Calculated properties

## P42/nmc tetragonal HfO2, Sc on 6.25% of cation sites, compensating O vacancies on 1.56% of O sites, in-plane lattice fixed to the polar phase's (001) plane at -3% biaxial strain, most stable orientation of this phase, one Hf30Sc2O63 special quasirandom structure
r²SCAN+rVV10 results
remark: this method missed its lab check
energy above the polar Pca2_1 film: 24.2 meV per formula unit

## antipolar orthorhombic (Pbca) HfO2 with Al on 6.25% of the cation sites and compensating vacancies on 1.56% of the O sites, clamped to the polar phase's (001) plane at +1% biaxial strain, in its own lowest orientation, one quasi-random Hf30Al2O63 cell
HSE06 on r²SCAN+rVV10 geometries results
remark: not checked against measurements
energy above the polar Pca2_1 film: 12.8 meV per formula unit

## La-substituted polar orthorhombic Hf0.5Zr0.5O2 with La on 6.25% of cation sites and 1.56% of the O sites vacant to compensate it, in-plane lattice fixed to the polar phase's (111) plane at +3% biaxial strain, most stable orientation of this phase, one Hf15Zr15La2O63 special quasirandom structure
r²SCAN+rVV10 results
remark: not checked against measurements
energy above the polar Pca2_1 film: 0.0 meV per formula unit

## ZrO2 in the centrosymmetric, antipolar orthorhombic Pbca structure, on a (001) polar-phase template at -1% epitaxial strain, each phase in its own minimum-energy orientation
HSE06 on r²SCAN+rVV10 geometries results
remark: not checked against measurements
energy above the polar Pca2_1 film: -13.2 meV per formula unit

## polar orthorhombic (Pca21) Hf0.5Zr0.5O2 with Mg on 3.12% of the cation sites and compensating vacancies on 1.56% of the O sites, clamped to the polar phase's (111) plane at +2% biaxial strain, in its own lowest orientation, one quasi-random Zr16Hf15MgO63 cell
HSE06 on r²SCAN+rVV10 geometries results
remark: not checked against measurements
energy above the polar Pca2_1 film: 0.0 meV per formula unit

## Ce-doped polar orthorhombic HfO2 (Pca2₁) with Ce on 6.25% of cation sites, in-plane lattice fixed to the polar phase's (111) plane at 0% biaxial strain, most stable orientation of this phase, one Hf30Ce2O64 special quasirandom structure
PBEsol results
remark: not checked against measurements
energy above the polar Pca2_1 film: 0.0 meV per formula unit

## polar orthorhombic (Pca21) ZrO2 with Sr on 3.12% of the cation sites and compensating vacancies on 1.56% of the O sites, clamped to the polar phase's (111) plane at +1% biaxial strain, in its own lowest orientation, one quasi-random Zr31SrO63 cell
LDA results
remark: not checked against measurements
energy above the polar Pca2_1 film: 0.0 meV per formula unit

## vacancy-compensated Sr-doped HfO2 in the antipolar Pbca structure, 3.12% Sr on cation sites, 1.56% V_O on O sites, in-plane lattice fixed to the polar phase's (111) plane at -3% biaxial strain, most stable orientation of this phase, one Hf31SrO63 special quasirandom structure
r²SCAN results
remark: not checked against measurements
energy above the polar Pca2_1 film: -30.0 meV per formula unit

## Hf0.5Zr0.5O2, tetragonal, S.G. P42/nmc, in-plane lattice fixed to the polar phase's (111) plane at -2% biaxial strain, most stable orientation of this phase, one Hf16Zr16O64 special quasirandom structure
PBEsol results
remark: the same calculation in r2SCAN+rVV10 missed its lab check; the tetragonal cell is distorted, and is tetragonal only on average
energy above the polar Pca2_1 film: 14.8 meV per formula unit

## polar orthorhombic (Pca21) HfO2 with Si on 6.25% of the cation sites, clamped to the polar phase's (111) plane at -2% biaxial strain, in its own lowest orientation, one quasi-random Hf30Si2O64 cell
LDA results
remark: not checked against measurements
energy above the polar Pca2_1 film: -0.6 meV per formula unit

## P42/nmc tetragonal ZrO2, Sc on 6.25% of cation sites, compensating O vacancies on 1.56% of O sites, in-plane lattice fixed to the polar phase's (111) plane at 0% biaxial strain, most stable orientation of this phase, one Zr30Sc2O63 special quasirandom structure
r²SCAN results
remark: the same calculation in r2SCAN+rVV10 missed its lab check
energy above the polar Pca2_1 film: 16.7 meV per formula unit

## Hf0.5Zr0.5O2 in the tetragonal P42/nmc phase with 6.25% titanium substitution on the cation sublattice, in-plane lattice fixed to the polar phase's (111) plane at +2% biaxial strain, most stable orientation of this phase, one Hf15Zr15Ti2O64 special quasirandom structure
r²SCAN+rVV10 results
remark: this method missed its lab check; the tetragonal cell is distorted, and is tetragonal only on average
energy above the polar Pca2_1 film: 17.9 meV per formula unit

## P42/nmc tetragonal Hf0.5Zr0.5O2, Y on 6.25% of cation sites, compensating O vacancies on 1.56% of O sites, in-plane lattice fixed to the polar phase's (111) plane at -2% biaxial strain, most stable orientation of this phase, one Hf15Zr15Y2O63 special quasirandom structure
LDA results
remark: the same calculation in r2SCAN+rVV10 missed its lab check; the tetragonal cell is distorted, and is tetragonal only on average
energy above the polar Pca2_1 film: -15.5 meV per formula unit

## Ti-doped m-ZrO2 (P21/c), 6.25 cat% Ti, in-plane lattice fixed to the polar phase's (001) plane at 0% biaxial strain, most stable orientation of this phase, one Zr30Ti2O64 special quasirandom structure
LDA results
remark: not checked against measurements
energy above the polar Pca2_1 film: -38.8 meV per formula unit

## P42/nmc tetragonal ZrO2, Y on 6.25% of cation sites, compensating O vacancies on 1.56% of O sites, in-plane lattice fixed to the polar phase's (001) plane at -3% biaxial strain, most stable orientation of this phase, one Zr30Y2O63 special quasirandom structure
r²SCAN+rVV10 results
remark: this method missed its lab check
energy above the polar Pca2_1 film: -35.8 meV per formula unit

## monoclinic (P21/c) HfO2, clamped to the polar phase's (001) plane at +2% biaxial strain, in its own lowest orientation
RPA@r²SCAN on r²SCAN+rVV10 geometries results
remark: not checked against measurements
energy above the polar Pca2_1 film: -79.7 meV per formula unit

## Ba-substituted polar orthorhombic ZrO2 with Ba on 3.12% of cation sites and 1.56% of the O sites vacant to compensate it, in-plane lattice fixed to the polar phase's (001) plane at +2% biaxial strain, most stable orientation of this phase, one Zr31BaO63 special quasirandom structure
PBEsol results
remark: not checked against measurements
energy above the polar Pca2_1 film: -14.1 meV per formula unit

## P21/c HfO2 with 3.12% of the cations replaced by Ca, charge-balanced by O vacancies at 1.56% site concentration, in-plane lattice fixed to the polar phase's (111) plane at 0% biaxial strain, most stable orientation of this phase, one Hf31CaO63 special quasirandom structure
LDA results
remark: not checked against measurements; the monoclinic phase is strongly distorted
energy above the polar Pca2_1 film: 59.8 meV per formula unit

## Ce-doped m-Hf0.5Zr0.5O2 (P21/c), 6.25 cat% Ce, in-plane lattice fixed to the polar phase's (111) plane at +2% biaxial strain, most stable orientation of this phase, one Hf15Zr15Ce2O64 special quasirandom structure
r²SCAN results
remark: not checked against measurements
energy above the polar Pca2_1 film: -8.8 meV per formula unit

## Si-doped polar orthorhombic Hf0.5Zr0.5O2 (Pca2₁) with Si on 6.25% of cation sites, in-plane lattice fixed to the polar phase's (111) plane at -2% biaxial strain, most stable orientation of this phase, one Hf15Zr15Si2O64 special quasirandom structure
PBEsol results
remark: not checked against measurements
energy above the polar Pca2_1 film: 0.0 meV per formula unit

## antipolar orthorhombic (Pbca) Hf0.5Zr0.5O2 with Ga on 6.25% of the cation sites and compensating vacancies on 1.56% of the O sites, clamped to the polar phase's (001) plane at +1% biaxial strain, in its own lowest orientation, one quasi-random Hf15Zr15Ga2O63 cell
PBEsol results
remark: not checked against measurements
energy above the polar Pca2_1 film: -3.7 meV per formula unit

## monoclinic (P21/c) ZrO2 with Si on 6.25% of the cation sites, clamped to the polar phase's (111) plane at 0% biaxial strain, in its own lowest orientation, one quasi-random Zr30Si2O64 cell
HSE06 on r²SCAN+rVV10 geometries results
remark: not checked against measurements; the monoclinic phase is strongly distorted
energy above the polar Pca2_1 film: 5.4 meV per formula unit

## polar orthorhombic (Pca21) HfO2 with Mg on 3.12% of the cation sites and compensating vacancies on 1.56% of the O sites, clamped to the polar phase's (001) plane at -3% biaxial strain, in its own lowest orientation, one quasi-random Hf31MgO63 cell
LDA results
remark: not checked against measurements
energy above the polar Pca2_1 film: -63.4 meV per formula unit

## Gd-substituted polar orthorhombic ZrO2 with Gd on 6.25% of cation sites and 1.56% of the O sites vacant to compensate it, in-plane lattice fixed to the polar phase's (001) plane at +1% biaxial strain, most stable orientation of this phase, one Zr30Gd2O63 special quasirandom structure
r²SCAN+rVV10 results
remark: not checked against measurements
energy above the polar Pca2_1 film: -5.3 meV per formula unit